First-principles data

TASK predicts that V_O near an interface of Hf0.5Zr0.5O2/SiO2/Si(001) (3.7 Å into the amorphous Hf0.5Zr0.5O2 from interface 3, the second interface of SiO2 with Hf0.5Zr0.5O2, at a site bonded to 2 Hf + 1 Zr) (remark: one site in one model; a metastable level in HSE06; not converged with the cell's size; a lower structure may be missing; the same calculation in HSE06 missed its lab check) has an Et − Ev (+2/+1), Si of 0.67 eV.
HISS gives an N vacancy with added 2 F near the interface of Si3N4 on Si(001) (0.1 Å from interface 1 on the Si side) (remark: one site in one model; the same calculation in HSE06 missed its lab check) an Et − Ev (+1/0), Si of 0.91 eV.
HSE06 predicts that V_O near an interface of HfO2/SiO2/Si(110) (0.6 Å into the amorphous SiO2 from interface 2, the first interface of SiO2 with HfO2, at a site bonded to 2 Hf + 1 Si) (remark: one site in one model; one charge is only metastable; not converged with the cell's size; this method missed its lab check) has an Et − Ev (+2/+1), Si of 1.37 eV, a CTL (+2/+1) depth below the Si CBM of -0.25 eV, a (+2/+1) charge transition level above the VBM of amorphous SiO2 of 5.07 eV, a trap depth below the conduction band of amorphous SiO2, +2/+1 transition of 2.40 eV, a (+2/+1) charge transition level above the VBM of amorphous HfO2 of 4.23 eV and a trap depth below the conduction band of amorphous HfO2, +2/+1 transition of 1.33 eV.
r2SCAN gives oxygen vacancy near the interface of silicon (001) with HfO2 (3.2 Å into amorphous HfO2 from interface 2, the lower (001) face of Si against HfO2, site bonded to 3 Hf) (remark: one site in one model; not converged with the cell's size; a lower structure may be missing; the same calculation in HSE06 missed its lab check) an Et − Ev (+2/+1), Si of 0.08 eV.
r2SCAN gives a •Si≡O_3 centre near the Si(001)/SiO2 interface (model 4) (z = 3.8 Å into amorphous SiO2, with z = 0 at interface 1) (remark: one site in one model; one charge is only metastable; the same calculation in HSE06 missed its lab check) an Et − Ev (+1/0), Si of 0.85 eV.
r2SCAN predicts that a regular Si-Si bond with added H near the interface of Si4O5N2 on Si(001) (1.0 Å into the Si from interface 1) (remark: one site in one model; the passivant doesn't stay bonded at the defect; the defect moves or rebonds away from this site; the same calculation in HSE06 missed its lab check) has an Et − Ev (+1/0), Si of 0.66 eV.
HSE06 gives a Si dangling bond (backed by two Si and one O) with B in place of the Si near the interface of Al2O3 on Si(001) (distance from interface 2 0.6 Å, within Si, underside (001) face adjoining Al2O3) (remark: one site in one model; one charge is only metastable; a lower electronic state wasn't relaxed; this method missed its lab check) an Et − Ev (-1/-2), Si of 1.98 eV.